Formula & Case & Functional & Remark & Result \\
\hline
clean RuAl(110) & C atom (bonded to H and 2 C, and to Ru of the surface) of intact adsorbed Ru(EtCp)2, adsorbate coverage of 1.00 per nm² & RPBE ΔSCF on r2SCAN+rVV10 geometries & its lab check passed, but had no case like this; partly dissociated, with a bond stretched by over 18%; at best metastable, as a reacted form is lower & binding energy Eb of the carbon 1s level with respect to the Fermi energy after calibration to one experimental line 284.42 eV \\
wurtzite CdSe & Li-for-Cd substitution (LiCd) & DD-RSH-CAM & - & nearest-neighbour Li–Se distance, charge state +1 2.40 angstrom; off-center displacement of Li (charge state +1) 0.50 angstrom; nearest-neighbour Li–Se distance, charge state -1 2.52 angstrom; off-center displacement of Li (charge state -1) 0.02 angstrom \\